Q: What does RPBE give for a single Pd adatom at a close-packed step of Al(100) (remark: the same calculation in r2SCAN+rVV10 missed its lab check on barriers)?
A: The Ed on the upper terrace (hop mechanism) is 0.983 eV, the energy barrier for hops parallel to the step, at its lower edge is 0.540 eV, the hopping barrier for interlayer transport down the step, measured from the upper-edge site is 1.095 eV, the additional step-edge barrier for hopping down, taken as descent saddle energy minus terrace saddle energy is 0.136 eV, the energy barrier for an adatom at the upper step edge to descend by exchange with a step-edge atom is 0.454 eV and the ΔEES for the exchange mechanism, ETS(descent) − ETS(terrace) is -0.505 eV.

Q: What does PBEsol give for a single Zn adatom at a B step (with a triangular microfacet) of Ti(0001) (remark: the same calculation in r2SCAN+rVV10 missed its lab check on barriers)?
A: The Ed on the upper terrace (hop mechanism) is 0.128 eV, the energy barrier for hops parallel to the step, at its lower edge is 0.214 eV, the energy barrier for an adatom at the upper step edge to descend by exchange with a step-edge atom is 0.300 eV and the ΔEES for the exchange mechanism, ETS(descent) − ETS(terrace) is 0.210 eV.

Task: estimate the PBEsol result for Rh/Hf(0001) (single adatom, B step, triangular microfacet) (remark: the same calculation in r2SCAN+rVV10 missed its lab check on barriers).
Answer: Ed on the upper terrace (hop mechanism) 0.323 eV, energy barrier for hops parallel to the step, at its lower edge 0.096 eV, hopping barrier for interlayer transport down the step, measured from the upper-edge site 1.740 eV, additional step-edge barrier for hopping down, taken as descent saddle energy minus terrace saddle energy 1.328 eV, energy barrier for an adatom at the upper step edge to descend by exchange with a step-edge atom 0.559 eV and ΔEES for the exchange mechanism, ETS(descent) − ETS(terrace) 0.147 eV

Task: estimate the r2SCAN+rVV10 result for a single Al adatom at a B step (with a triangular microfacet) of Pt(111) (remark: this method missed its lab check on barriers; the slab's magnetism may be an artefact).
Answer: Ed on the upper terrace (hop mechanism) 0.283 eV, energy barrier for hops parallel to the step, at its lower edge 0.239 eV, hopping barrier for interlayer transport down the step, measured from the upper-edge site 0.419 eV, additional step-edge barrier for hopping down, taken as descent saddle energy minus terrace saddle energy 0.208 eV, energy barrier for an adatom at the upper step edge to descend by exchange with a step-edge atom 0.333 eV and ΔEES for the exchange mechanism, ETS(descent) − ETS(terrace) 0.122 eV

Q: What does r2SCAN+rVV10 give for one Sn adatom at the A step of Ni(111), the step with a square microfacet (remark: this method missed its lab check on barriers)?
A: The Ed on the upper terrace (hop mechanism) is 0.109 eV, the energy barrier for hops parallel to the step, at its lower edge is 0.276 eV, the hopping barrier for interlayer transport down the step, measured from the upper-edge site is 0.426 eV, the additional step-edge barrier for hopping down, taken as descent saddle energy minus terrace saddle energy is 0.475 eV, the energy barrier for an adatom at the upper step edge to descend by exchange with a step-edge atom is 0.563 eV and the ΔEES for the exchange mechanism, ETS(descent) − ETS(terrace) is 0.612 eV.

Task: estimate the r2SCAN+rVV10 result for one Zr adatom at the A step of Pd(111), the step with a square microfacet (remark: this method missed its lab check on barriers; the adatom is metastable, as it's lower once it enters or rearranges the surface; the program warned about an electronic state; the slab's magnetism may be an artefact).
Answer: Ed on the upper terrace (hop mechanism) 0.068 eV, hopping barrier for interlayer transport down the step, measured from the upper-edge site 1.396 eV and energy barrier for an adatom at the upper step edge to descend by exchange with a step-edge atom 0.262 eV

Task: estimate the PBEsol result for In/Rh(111) (single adatom, B step, triangular microfacet) (remark: the same calculation in r2SCAN+rVV10 missed its lab check on barriers).
Answer: Ed on the upper terrace (hop mechanism) 0.078 eV, energy barrier for hops parallel to the step, at its lower edge 0.364 eV, hopping barrier for interlayer transport down the step, measured from the upper-edge site 0.368 eV, additional step-edge barrier for hopping down, taken as descent saddle energy minus terrace saddle energy 0.342 eV, energy barrier for an adatom at the upper step edge to descend by exchange with a step-edge atom 0.710 eV and ΔEES for the exchange mechanism, ETS(descent) − ETS(terrace) 0.684 eV

Task: estimate the PBEsol result for one Pd adatom at the A step of Os(0001), the step with a square microfacet (remark: the same calculation in r2SCAN+rVV10 missed its lab check on barriers).
Answer: Ed on the upper terrace (hop mechanism) 0.245 eV, energy barrier for hops parallel to the step, at its lower edge 0.758 eV, hopping barrier for interlayer transport down the step, measured from the upper-edge site 0.561 eV and additional step-edge barrier for hopping down, taken as descent saddle energy minus terrace saddle energy 0.090 eV

Task: estimate the RPBE result for one Zr adatom at the A step of Re(0001), the step with a square microfacet (remark: the same calculation in r2SCAN+rVV10 missed its lab check on barriers).
Answer: Ed on the upper terrace (hop mechanism) 0.124 eV, energy barrier for hops parallel to the step, at its lower edge 0.170 eV, hopping barrier for interlayer transport down the step, measured from the upper-edge site 0.696 eV, additional step-edge barrier for hopping down, taken as descent saddle energy minus terrace saddle energy 0.758 eV, energy barrier for an adatom at the upper step edge to descend by exchange with a step-edge atom 0.790 eV and ΔEES for the exchange mechanism, ETS(descent) − ETS(terrace) 0.851 eV

Task: estimate the PBEsol result for In/Cu(111) (single adatom, B step, triangular microfacet) (remark: the same calculation in r2SCAN+rVV10 missed its lab check on barriers).
Answer: Ed on the upper terrace (hop mechanism) 0.038 eV, energy barrier for hops parallel to the step, at its lower edge 0.245 eV, hopping barrier for interlayer transport down the step, measured from the upper-edge site 0.310 eV, additional step-edge barrier for hopping down, taken as descent saddle energy minus terrace saddle energy 0.273 eV, energy barrier for an adatom at the upper step edge to descend by exchange with a step-edge atom 0.213 eV and ΔEES for the exchange mechanism, ETS(descent) − ETS(terrace) 0.176 eV

Q: What does r2SCAN+rVV10 give for Pt/Zr(0001) (single adatom, B step, triangular microfacet) (remark: this method missed its lab check on barriers; the slab's magnetism may be an artefact)?
A: The Ed on the upper terrace (hop mechanism) is 0.278 eV, the energy barrier for hops parallel to the step, at its lower edge is 0.168 eV, the hopping barrier for interlayer transport down the step, measured from the upper-edge site is 1.491 eV, the additional step-edge barrier for hopping down, taken as descent saddle energy minus terrace saddle energy is 1.144 eV, the energy barrier for an adatom at the upper step edge to descend by exchange with a step-edge atom is 0.455 eV and the ΔEES for the exchange mechanism, ETS(descent) − ETS(terrace) is 0.109 eV.

Task: estimate the PBEsol result for Mg/Au(111) (single adatom, B step, triangular microfacet) (remark: the same calculation in r2SCAN+rVV10 missed its lab check on barriers).
Answer: Ed on the upper terrace (hop mechanism) 0.089 eV, energy barrier for hops parallel to the step, at its lower edge 0.202 eV, hopping barrier for interlayer transport down the step, measured from the upper-edge site 0.320 eV, additional step-edge barrier for hopping down, taken as descent saddle energy minus terrace saddle energy 0.238 eV, energy barrier for an adatom at the upper step edge to descend by exchange with a step-edge atom 0.122 eV and ΔEES for the exchange mechanism, ETS(descent) − ETS(terrace) 0.040 eV

Q: What does PBEsol give for a single Sn adatom at a close-packed step of V(110) (remark: the same calculation in r2SCAN+rVV10 missed its lab check on barriers)?
A: The Ed on the upper terrace (hop mechanism) is 0.080 eV, the energy barrier for hops parallel to the step, at its lower edge is 0.260 eV, the hopping barrier for interlayer transport down the step, measured from the upper-edge site is 1.004 eV, the additional step-edge barrier for hopping down, taken as descent saddle energy minus terrace saddle energy is 0.884 eV, the energy barrier for an adatom at the upper step edge to descend by exchange with a step-edge atom is 0.241 eV and the ΔEES for the exchange mechanism, ETS(descent) − ETS(terrace) is 0.121 eV.

Task: estimate the r2SCAN+rVV10 result for a single Pd adatom at a close-packed step of Nb(110) (remark: this method missed its lab check on barriers; the program warned about an electronic state; the slab's magnetism may be an artefact).
Answer: Ed on the upper terrace (hop mechanism) 0.451 eV, energy barrier for hops parallel to the step, at its lower edge 0.447 eV, hopping barrier for interlayer transport down the step, measured from the upper-edge site 1.026 eV, additional step-edge barrier for hopping down, taken as descent saddle energy minus terrace saddle energy 0.751 eV, energy barrier for an adatom at the upper step edge to descend by exchange with a step-edge atom 0.764 eV and ΔEES for the exchange mechanism, ETS(descent) − ETS(terrace) 0.488 eV

Q: What does PBEsol give for a single In adatom at a B step (with a triangular microfacet) of Ir(111) (remark: the same calculation in r2SCAN+rVV10 missed its lab check on barriers)?
A: The Ed on the upper terrace (hop mechanism) is 0.077 eV, the energy barrier for hops parallel to the step, at its lower edge is 0.326 eV, the hopping barrier for interlayer transport down the step, measured from the upper-edge site is 0.175 eV and the additional step-edge barrier for hopping down, taken as descent saddle energy minus terrace saddle energy is 0.024 eV.